Calculated properties

Cs-Na-Ba compound CsNa4Ba (P-6m2, #187) by PET-MAD-S 1.6 (machine-learned potential) => ΔH_f 0.02 eV/atom